DFT results

We ran HISS on a Ge-on-C substitution in beta-Mn-type Mo3Al2C (1 in 4) and found that its density of states within about 0.4 eV of the Fermi energy is 0.416 states/eV per atom. We ran r2SCAN on LaPt (Fm-3m) and found that its a-axis lattice constant is 6.003 Å, its theoretical density is 10.26 g cm⁻³, its mean distance to the closest neighbouring atom is 3.002 Å and its smallest interatomic separation is 3.002 Å. When Ti4Cu2AlPt3 (Amm2) is calculated with PBEsol, the theoretical density is 10.73 g cm⁻³, the mean distance to the closest neighbouring atom is 2.660 Å, the a-axis lattice constant is 3.914 Å, the lattice parameter b is 3.909 Å, the cell length c is 18.82 Å and the mean nearest-neighbour (NN) distance of aluminum for a coordination number of 12 is 2.729 Å. When a neutral interstitial H atom in CdZn6O7 (C2) (28-atom cell, from the pure elements) is calculated with SevenNet-0+D3(BJ) (machine-learned potential), the defect formation enthalpy ΔH_f is 0.53 eV. We ran WC on a (100)-oriented Zr5Ni2 surface (C2/c) (7.6 Å film) and found that its density of states within about 0.2 eV of the Fermi energy is 1.032 states/eV per atom. When a neutral Zr vacancy defect (site 2 of 2) in ordered Hf0.5Zr1.5VN3 (P-1) (24-atom cell) is calculated with r2SCAN, the density of states within about 0.4 eV of the Fermi energy is 0.265 states/eV per atom, the spin polarization ratio near the Fermi energy is 29.19 %, the cell spin magnetic moment is 7.932 μ_B and the largest single-site spin moment (m_max) is 1.744 μ_B. We ran HSE06 on the (11-20) surface of Au2SnSb2 (R-3m) (8.2 Å film) (remark: doubtful) and found that its density of states within about 0.2 eV of the Fermi energy is 0.316 states/eV per atom. We ran r²SCAN+rVV10 on a neutral interstitial N atom in Nb8Pd (I4/mmm) (27-atom cell, Pd-rich) and found that its defect formation enthalpy ΔH_f is -2.28 eV. We ran HSE06 on Co2NiCu (I-4m2) (remark: doubtful: it includes the strain energy of another functional's geometry) and found that its E_form is -0.01 eV/atom. We ran HSE06 on VRu3Te6 (R-3) and found that its theoretical electronic band gap is 0.00 eV. When neutral antisite S on the Mo sublattice (site 2 of 2) in VMo2NbS8 (Cm) (24-atom cell) is calculated with vdW-DF-C09, the density of states within about 0.4 eV of the Fermi energy is 0.439 states/eV per atom. We ran LDA on a neutral Si vacancy defect (site 6 of 12) in GeSi12C3 (P1) (32-atom cell) and found that its density of states within about 0.4 eV of the Fermi energy is 0.137 states/eV per atom.